With r²SCAN+rVV10, we obtain for tetragonal BaZnBiAs (I4/mmm) a shear modulus of 30 GPa and an E-modulus of 74 GPa.
With Boltzmann equation in r²SCAN+U, with Te's mass set to 54, we obtain for tetragonal FeCrTeO₆ (P4₂nm) (temperature: 300, mass of: Te, mass: 54.0) an average phonon linewidth-to-frequency ratio at 300 K from the r2SCAN+U Boltzmann transport equation with the mass of one element modified of 0.81 %, a coherence fraction κ_C/κ_L at 300 K (r2SCAN+U, BTE, one element's mass changed) of 1.68 %, a proportion of heat-carrying phonon scattering caused by 4-phonon interactions at 300 K (Peierls-Boltzmann equation, r2SCAN with a Hubbard U correction, one element assigned a different mass) of 3.2 % and a mean free path Λ_50 at which the normalised cumulative κ_lat reaches 0.5 (r²SCAN+U BTE, one element's mass modified, T = 300 K) of 83.2 nm.
With r²SCAN+rVV10, we obtain for orthorhombic Ag₂GaTe₃ (Imm2) (temperature: 300) a proportion of heat-carrying phonon scattering due to four-phonon interactions in an r2SCAN BTE calculation at 300 K of 26.2 % and a r2SCAN BTE mean free path Λ_50 at 50% thermal conductivity accumulation at 300 K of 40.6 nm.
With r²SCAN, we obtain for monoclinic Hf₂CoIn (C2/m) a density ρ of 11.44 g/cm3, an energy above the convex hull of competing phases of 52 meV per atom, an energy of cohesion of 5.25 eV per atom and an electronic DOS g(E_F) of 0.76 per eV per atom.
With PBE0, we obtain for orthorhombic K₂Cd₂Ge₂O₇ (C222₁) a calculated minimum direct band gap of 4.71 eV, a calculated SOC-corrected band gap of 4.61 eV, a density ρ of 4.29 g/cm3 and an energy above the convex hull of competing phases of 0 meV per atom.
With r²SCAN, we obtain for the (10-1) surface plane of monoclinic PdSnAs (P2₁/c) a surface formation energy of 0.80 J m⁻².
Calculations on cubic Mg₃ZnS₄ (P-43m) with r²SCAN yield a κ_L along a at 300 K (BTE, r2SCAN) of 17.72 W m-1 K-1, a component of the lattice thermal conductivity tensor along b at 300 K (DFT-r2SCAN, BTE) of 17.72 W m-1 K-1, a c-axis κ_lat at 300 K from first-principles Boltzmann transport (r²SCAN) of 17.72 W m-1 K-1, a r2SCAN BTE mean free path Λ_50 at 50% thermal conductivity accumulation at 300 K of 70.3 nm, a lattice contribution to the thermal conductivity at 300 K (directional average, single isotope per element, r2SCAN + BTE) of 18.65 W m-1 K-1 and a proportion of heat-carrying phonon scattering due to four-phonon interactions in an r2SCAN BTE calculation at 300 K of 9.0 %.
Calculations on wolframite-type ScTaO4 (P2/c) with derived from AMSET without the carriers' screening of phonons (r²SCAN's bands fitted to HSE06's, with spin-orbit coupling), and from the phonons' Boltzmann equation (r²SCAN) yield a figure of merit zT at 600 K and optimal hole doping, with κ_l scaled from its 300 K value of 0.057.
With r²SCAN, we obtain for La2FeAlO6 (R-3) a ΔE_f of -3.18 eV per atom.
With linear response in r²SCAN, we obtain for Nb2N (P-3m1) a λ of 0.56.
With ensemble Monte Carlo (on r²SCAN's valleys corrected by HSE06), we obtain for orthorhombic Hg₂ZnS₃ (Cmc2₁) an electron velocity roll-off from the peak field E_p to 2E_p of 31 %, a peak electron drift velocity of 2.06 10⁷ cm/s, a field strength at which the electron drift velocity rises to 90% of its maximum of 28 kV/cm, an electron drift mobility in the field direction from Monte Carlo simulation of 810 cm2/V·s, a field E_peak of maximum electron drift velocity of 36 kV/cm and an ensemble-averaged electron energy at a field strength of 100 kV/cm of 1.232 eV.
With r²SCAN+rVV10, we obtain for the (11-20) surface plane of rhombohedral Sr₃ZnPtO₆ (R-3c) a surface formation energy of 1.23 J m⁻².